First-principles data

- bare a-InGaZnO4 surface, one impact of a neutral 35 eV Ar atom, incident along the normal, aimed at a point 0.1 Å from the middle of the widest gap between the top atoms, on a line that passes 1.13 Å from O 1.8 Å below the top and 1.83 Å from Zn 2.4 Å below the top, slab at 0 K, at the moment of the greatest force on the projectile: PBEsol on r²SCAN geometries (remark: not checked against measurements; one trajectory, not a mean; a learned potential made the glass) E_pot − E_pot(slab at rest, projectile at ∞) 17.89 eV